First-principles data

At the DFT (PBEsol) level, Fe$_2$RuAl [F$\bar{4}$3m, cubic] (compare: mixture) shows a volume in PBEsol of 12.11 Å³ per atom, a formation energy in PBEsol of -0.170 eV per atom and a largest moment on an atom in PBEsol of 2.46 μB.
At the r2SCAN meta-GGA level, RbK2TbCl6 [R3] shows a density of 2.67 g/cm³ and an energy above competing phases of 20 meV/atom.
At the r2SCAN meta-GGA level, CdTc$_2$O$_7$S [P3m1, trigonal] shows an energy of formation of -1.31 eV/atom.
According to r2SCAN meta-GGA, Ag$_4$(PO$_4$)I [P2$_1$/m, monoclinic] has a density of 6.52 g/cm³, an energy above competing phases of 3 meV/atom and a cohesive energy of 3.80 eV/atom.
According to DFT (PBEsol), LiCuAl [P63/mmc] has a density of 4.00 g/cm³ and a states at Fermi level of 0.26 per eV per atom.
At the Boltzmann equation in PET-MAD, on a structure that the potential relaxed and DFT didn't level, Lu$_2$HgS$_4$ [Fd$\bar{3}$m, cubic] (temperature: 300) shows a mean lattice thermal conductivity at 300 K by the Boltzmann equation in a learned potential of 1.57 W/(m K), a lattice thermal conductivity in its best direction at 300 K by the Boltzmann equation in a learned potential of 1.57 W/(m K), a lattice thermal conductivity in its worst direction at 300 K by the Boltzmann equation in a learned potential of 1.57 W/(m K), a ratio of the best direction's lattice thermal conductivity to the worst's at 300 K by the Boltzmann equation in a learned potential of 1.00, a mean lattice thermal conductivity with one isotope of each element at 300 K by the Boltzmann equation in a learned potential of 1.58 W/(m K) and a mean width of the phonons, as a share of their frequency, at 300 K by the Boltzmann equation in a learned potential of 3.1 %.
According to r2SCAN meta-GGA, MgIrH$_3$ [P$\bar{3}$m1, trigonal] has a net moment of 0.00 μB/atom.
At the r2SCAN meta-GGA level, Na$_2$PdS$_2$ [Cmc2$_1$, orthorhombic] shows an energy of formation of -1.00 eV/atom.
According to r2SCAN meta-GGA, Ca$_2$CuH$_6$ [Fm$\bar{3}$m, cubic] (remark: the magnetic order is undecided) has a net moment of 0.02 μB/atom.
According to r2SCAN meta-GGA, BaNiSn$_3$ [I4mm, tetragonal] has a calculated band gap of 0.00 eV.
According to r2SCAN meta-GGA, YbAg$_8$ [I4$_1$/amd, tetragonal] has a density of 9.90 g/cm³, a cohesive energy of 2.83 eV/atom and a states at Fermi level of 0.458 per eV per atom.
At the HSE06 hybrid DFT level, SmBiV$_2$O$_8$ [I4$_1$32, cubic] (remark: 4f levels left out) shows a calculated band gap of 4.00 eV.